Formula; Symmetry; experiment; Method; Result
Th3Pd2Ge4(310); C2/m; -; r2SCAN; workfunction 3.6 eV
Pt2SnSb3(001); P21; -; r2SCAN; workfunction 4.8 eV
Li6CoCl8 Suzuki phase; -; -; r2SCAN; ΔE_f -1.9 eV atom⁻¹
RbNaO; P4/nmm; -; HSE06; calculated E_g (direct) 3.80 eV
Zr5Ga2C3; R-3m; -; r2SCAN; bulk modulus K 147 GPa
Sc4Ir3; R-3m; -; r2SCAN; ΔE_f -1.0 eV atom⁻¹
Li6MgNi7O16; P-1; -; r2SCAN; bulk modulus K 116 GPa
K2AuP; Cmcm; -; AFQMC on cohesion (against r²SCAN+rVV10); AFQMC correction to the cohesive energy -0.16 eV atom⁻¹
AlB2; P6/mmm; Young's modulus 412 GPa; r2SCAN; "rigidity modulus 125 GPa; Young's modulus 309 GPa"
Zr2NiAl3(10-14); R-3m; -; r2SCAN; surface formation energy 2.0 J m⁻²
Ti5Sn(100); Cmmm; -; r2SCAN; workfunction 4.0 eV
rhombohedral bismuth ferrite(10-14); -; -; r²SCAN+U; surface formation energy 1.0 J m⁻²